Simulation summary

At the HSE06 ΔSCF on r²SCAN+rVV10 geometries level, a surface Hf atom (bonded to 6 O, and to F of the adsorbate; 4.0 Å below the adsorbate-free surface's top heavy atom) beside reacted ClF3 (split into ClF2 (on Hf) and F (on Hf)) on amorphous HfO₂ bearing 6.7 fluorine atoms per square nanometer (at a coverage of 0.84/nm²) (remark: its lab check passed, but had no case like this; one small patch, and a learned potential made the glass; the surface is metastable, as it has a lower form; other products may be lower; less sure for a transition metal in a compound) shows a core-level Hf 4f7/2 binding-energy shift (relative to the substrate's own line) of 0.00 eV.